{"compound": "non-crystalline SiO₂ with 4.1 surface OH groups per square nanometer", "system": "reaction O-H* + Al(iBu)3 → O-Al(iBu)2* + isobutane (Al(iBu)3 = triisobutylaluminium) at a full inhibitor layer of (dimethylamino)trimethylsilane (bound by SiMe3(NMe2) + H* → SiC3H9* + C2H7N; 2.8 per nm²), less one molecule per cell,, cell footprint 1.45 nm²", "method": "optB88-vdW//r²SCAN+rVV10", "remark": "not checked against measurements; one patch of a glass that a learned potential made; the slab has a lower form", "transition-state energy relative to the separated reactants [eV]": -0.65, "activation energy E_a referenced to the adsorbed state [eV]": 0.70, "ΔE‡ shift of the TS level by the inhibitor (inhibited − uninhibited, best site on each) [eV]": 0.58, "reaction energy with the products still adsorbed, referenced to the separated reactants [eV]": -3.09, "ΔE, separated reactants → separated products [eV]": -2.53}
{"compound": "chlorinated (1̄11) surface of monoclinic HfO₂ with terminal and bridging Cl coverages of 2.3 and 6.9 nm⁻², respectively", "system": "reaction Cl* + aniline → NHPh* + HCl, cell footprint 1.31 nm²", "method": "rev-vdW-DF2//r²SCAN+rVV10", "remark": "not checked against measurements; includes the strain of a crowded layer", "reaction energy with the products still adsorbed, referenced to the separated reactants [eV]": 0.61, "ΔE, separated reactants → separated products [eV]": 0.81, "desorption energy E_des of the gas-phase product [eV]": 0.20}
{"compound": "W(110) (clean surface)", "system": "H2 adsorbed on a full inhibitor layer of methanethiol (bound by MeSH → CH3S* + ½ H2; 8.1 per nm²), cell footprint 1.48 nm²", "method": "transition-state theory on r²SCAN+rVV10", "remark": "this method missed its lab check on layers' densities and losses", "log10 of the rate coefficient for molecular desorption in s⁻¹ at 450 °C": 13.1}
{"compound": "amorphous Al₂O₃ surface with 7.2 F atoms per nm²", "system": "bis(cyclopentadienyl)ruthenium adsorbed, 1.11 nm² slab cell, gas phase at 10 Pa", "method": "transition-state theory on ωB97M-V//r²SCAN+rVV10", "remark": "not checked against measurements; one patch of a glass that a learned potential made; the slab has a lower form", "log10 θ_eq of the intact molecule at 250 °C, neglecting reactions": -3.4}